DFT results

RbNa2UBr6 (space group R3) | DFT-HSE06 | calculated least direct gap: 3.14 eV
YSc2NpO8 (space group Cmmm) | DFT-HSE06 | calculated least direct gap: 2.67 eV | calculated band gap with spin-orbit coupling: 2.46 eV | calculated least direct gap with spin-orbit coupling: 2.48 eV